Computed values

- Pt10SeS7 (P1): hybrid DFT (HSE06) density of states within about 0.4 eV of the Fermi level 0.233 states/eV per atom
- NiNbGe2 (P4/nmm), neutral vacancy on the germanium sublattice (VGe) (4-fold site), cell size N_atoms = 32: hybrid DFT (HSE06) (remark: doubtful) net spin moment of the cell 4.03 μB
- YPt2Al(11-20) surface (R-3m), slab thickness = 4.3 Å: hybrid DFT (HSE06) (remark: doubtful: it includes the strain energy of another functional's geometry) surface energy 1.45 J/m2
- Zr3PdCu2Al3 (P31m), neutral zirconium antisite on the aluminum site (ZrAl), 27-atom supercell, referenced to the pure elements: hybrid DFT (HSE06) (remark: doubtful: it includes the strain energy of another functional's geometry) formation energy 2.32 eV
- PuRuB4 (Cmmm), hafnium replacing plutonium (HfPu), sublattice concentration 1/4: DFT-PBEsol (remark: not the ground state) substitution energy -0.09 eV
- Sc4Te3Se3 (C2): DFT-PBEsol energy of mixing from Sc2Te3 and Sc2Se3 in the R-3c structure 31.33 meV/atom, hole mass (harmonic mean over directions) 0.202 m_e
- YGe2TaO8 (I-4): DSH calculated widest gap near the Fermi level 6.034 eV, calculated gap between filled and empty levels 6.034 eV
- SrSnS2 (P21/m), (010) surface, 6.2 Å film: EV93 ionization energy 4.01 eV
- ScCuSnSe2Te (Cmcm), (110) surface, 11.3 Å film: hybrid DFT (HSE06) calculated smallest direct gap 1.406 eV
- Cs2K2ZnSb2 (R-3m): hybrid DFT (HSE06) formation energy -0.49 eV/atom
- CoAg3Zn4 (P4/mmm): PBEsol+DMFT largest lasting moment of a d shell in the paramagnet 0.211 μB, largest instantaneous moment of a d shell 1.348 μB, mass enhancement of the quasiparticles 1.258
- CuFeCoGe2 (P2/c): DFT (r2SCAN) density of states within about 0.4 eV of the Fermi level 0.570 states/eV per atom
- CrPt5 (Cmmm): PET-OMat-S (machine-learned potential) bulk modulus 220 GPa
- Ta2NiS4 (P-3m1): r2SCAN-L calculated band gap 0.00 eV
- Ba2PdCuP2 (P-6m2): DFT-PBEsol (remark: doubtful) density of states within about 0.4 eV of the Fermi level 0.343 states/eV per atom
- gray arsenic (R-3m), free-standing 2D crystal, 4-layer slab: GAM (remark: doubtful) work function 4.15 eV; vs experiment: As (R-3m): work function 4.72 eV (photoelectric)
- bcc tantalum(3 1 1) surface, slab thickness = 5.4 Å: DFT (r2SCAN) work function 3.78 eV; vs experiment: Ta (Im-3m): work function 4.19 eV (thermionic)
- Mg3CuAl3Ge2 (P31m): DFT (r2SCAN) density of states within about 0.4 eV of the Fermi level 0.235 states/eV per atom
- AlBi2Se4 (Pbam): MACE-MPA-0 (machine-learned potential) volume 27.0 Å³/atom
- Ag2VAsO6 (P-1): DFT (r2SCAN) lattice constant a 6.378 Å, lattice constant b 6.425 Å, lattice constant c 7.101 Å
- SrPdP (Amm2): vdW-DF2 calculated band gap 0.00 eV
- Co3Pt2Ni3 (P-4m2), neutral platinum antisite on the cobalt site (PtCo) (next to 2 Co, 6 Ni and 4 Pt), 32-atom supercell, referenced to the pure elements: DFT-PBEsol formation energy 0.00 eV
- Hf2ZrAuN (P4/mmm): MS-PBEl volume 17.0 Å³/atom
- Zr2PdNi3In2 (P-4m2), neutral vacancy on the nickel sublattice (VNi) (site 3 of 3), 32-atom supercell, referenced to the pure elements: r2SCAN+rVV10 formation energy 0.61 eV